Compound & Space group & System & Method & Remark & Result \\
\hline
C54 TiSi2 & Fddd & with a the shortest axis and c the longest & HSE06 & not checked against measurements & ρ₀λ product along a (constant mean free path approximation) 11.3 ×10⁻¹⁶ Ω m²; ρ₀λ product along b (constant mean free path approximation) 12.3 ×10⁻¹⁶ Ω m²; ρ₀λ product along c (constant mean free path approximation) 14.2 ×10⁻¹⁶ Ω m²; orientation-averaged ρ₀λ figure of merit in the constant-mean-free-path approximation 12.5 ×10⁻¹⁶ Ω m² \\
B2 PdBe & Pm-3m & - & HSE06 & not checked against measurements; the lattice has imaginary phonons at 295 K in one or more functionals & resistivity–mean free path product, constant-λ approximation 8.44 ×10⁻¹⁶ Ω m² \\
fcc Ca & Fm$\bar{3}$m & cell and coordinates from the r²SCAN meta-GGA & PBEsol & - & resistivity–mean free path product, constant-λ approximation 12.4 ×10⁻¹⁶ Ω m² \\
Bi$_2$LaLi & P4/nmm & cell and coordinates from the r²SCAN meta-GGA & LAK & without dispersion, so weakly bound layers or chains may lie too far apart & ρ₀λ product along a (constant mean free path approximation) 18.3 ×10⁻¹⁶ Ω m²; ρ₀λ product along c (constant mean free path approximation) 129 ×10⁻¹⁶ Ω m²; constant-mean-free-path ρλ (harmonic mean over the three principal axes) 25.6 ×10⁻¹⁶ Ω m² \\
Zn$_2$CaGe$_2$ & I4/mmm & cell and coordinates from the r²SCAN meta-GGA & PBEsol & - & ρ₀λ product along a (constant mean free path approximation) 18.8 ×10⁻¹⁶ Ω m²; ρ₀λ product along c (constant mean free path approximation) 21.4 ×10⁻¹⁶ Ω m²; constant-mean-free-path ρλ (harmonic mean over the three principal axes) 19.6 ×10⁻¹⁶ Ω m² \\
Cu3Au-type Ir$_3$V & - & - & LAK & not checked against measurements & resistivity–mean free path product, constant-λ approximation 11.1 ×10⁻¹⁶ Ω m² \\
Ti2C & Fd-3m & r2SCAN structure & r2SCAN & - & resistivity–mean free path product, constant-λ approximation 24.0 ×10⁻¹⁶ Ω m² \\
IrMo$_2$B$_2$ & Pnnm & r²SCAN geometry, c < a < b setting & HSE06 & - & ρ₀λ product along a (constant mean free path approximation) 19.9 ×10⁻¹⁶ Ω m²; ρ₀λ product along b (constant mean free path approximation) 11.5 ×10⁻¹⁶ Ω m²; ρ₀λ product along c (constant mean free path approximation) 18.5 ×10⁻¹⁶ Ω m²; constant-mean-free-path ρλ (harmonic mean over the three principal axes) 15.7 ×10⁻¹⁶ Ω m² \\
B19 IrW & Pmma & - & RPBE & not checked against measurements & ρ₀λ product along a (constant mean free path approximation) 7.02 ×10⁻¹⁶ Ω m²; ρ₀λ product along b (constant mean free path approximation) 7.05 ×10⁻¹⁶ Ω m²; ρ₀λ product along c (constant mean free path approximation) 9.54 ×10⁻¹⁶ Ω m²; orientation-averaged ρ₀λ figure of merit in the constant-mean-free-path approximation 7.71 ×10⁻¹⁶ Ω m² \\
Ni$_7$Ca$_3$B$_2$ & R$\bar{3}$m & cell and coordinates from the r²SCAN meta-GGA & LAK & - & ρ₀λ product along a (constant mean free path approximation) 54.6 ×10⁻¹⁶ Ω m²; ρ₀λ product along c (constant mean free path approximation) 26.2 ×10⁻¹⁶ Ω m²; constant-mean-free-path ρλ (harmonic mean over the three principal axes) 40.1 ×10⁻¹⁶ Ω m² \\
HfNi2Si2 & I4/mmm & r2SCAN structure & PBEsol & - & ρ₀λ product along a (constant mean free path approximation) 11.7 ×10⁻¹⁶ Ω m²; ρ₀λ product along c (constant mean free path approximation) 7.19 ×10⁻¹⁶ Ω m²; constant-mean-free-path ρλ (harmonic mean over the three principal axes) 9.68 ×10⁻¹⁶ Ω m² \\
Laves phase Bi$_2$K & - & cell and coordinates from the r²SCAN meta-GGA & r²SCAN with spin–orbit coupling & without dispersion, so weakly bound layers or chains may lie too far apart & resistivity–mean free path product, constant-λ approximation 20.9 ×10⁻¹⁶ Ω m² \\
HfI3 & P63/mcm & r2SCAN structure & PBEsol & without dispersion, so weakly bound layers or chains may lie too far apart & ρ₀λ product along a (constant mean free path approximation) 100 ×10⁻¹⁶ Ω m²; ρ₀λ product along c (constant mean free path approximation) 27.5 ×10⁻¹⁶ Ω m²; constant-mean-free-path ρλ (harmonic mean over the three principal axes) 53.2 ×10⁻¹⁶ Ω m² \\
TlPd$_5$P & P4/mmm & cell and coordinates from the r²SCAN meta-GGA & LAK & - & ρ₀λ product along a (constant mean free path approximation) 39.4 ×10⁻¹⁶ Ω m²; ρ₀λ product along c (constant mean free path approximation) 24.6 ×10⁻¹⁶ Ω m²; constant-mean-free-path ρλ (harmonic mean over the three principal axes) 32.8 ×10⁻¹⁶ Ω m² \\
Heusler AlTiCu$_2$ & - & - & r²SCAN with spin–orbit coupling & not checked against measurements & resistivity–mean free path product, constant-λ approximation 11.5 ×10⁻¹⁶ Ω m² \\
rock-salt ScSe & Fm$\bar{3}$m & cell and coordinates from the r²SCAN meta-GGA & r²SCAN with spin–orbit coupling & the lattice has imaginary phonons at 295 K in one or more functionals & resistivity–mean free path product, constant-λ approximation 9.59 ×10⁻¹⁶ Ω m² \\